Task: estimate the r2SCAN+rVV10 result for Nb2PtSe2S4 (#12).
Answer: atomic volume 20.3 A^3/atom

Task: estimate the r2SCAN+U result for CuFeCrO4 (#91).
Answer: atomic volume 10.4 A^3/atom

Q: What does r2SCAN+rVV10 give for Rb2AsHCl6 (Cm)?
A: The atomic volume is 26.1 A^3/atom.

Task: estimate the r²SCAN result for Mg7Au2Ga (#156).
Answer: atomic volume 20.8 A^3/atom

Q: What does r2SCAN+rVV10 give for CsK2Np3S8 (#7)?
A: The atomic volume is 31.9 A^3/atom.

Q: What does r2SCAN+rVV10 give for Pb3CdCl8 (#21)?
A: The atomic volume is 32.3 A^3/atom.

Task: estimate the r²SCAN result for YNi4In (#65).
Answer: atomic volume 15.0 A^3/atom

Task: estimate the r²SCAN result for Li4Ce3AgSe8 (#166).
Answer: atomic volume 23.7 A^3/atom